MnFeGe<sub>2</sub>O<sub>6</sub> (space group C2/c) by PBE+U → magnetic moment 0.00 μB per atom
Cr4AlPbC2 (space group P-6m2), on the lattice of Cr4AlGeC2 by PBEsol → magnetic moment 0.10 μB per atom
samarium monosulphide (space group Fm-3m), +1% strain applied along the [110] axis by WC → magnetic moment 2.92 μB per atom
magnesium copper oxide MgCu<sub>3</sub>O<sub>4</sub> (space group Amm2) by PBEsol → magnetic moment 0.14 μB per atom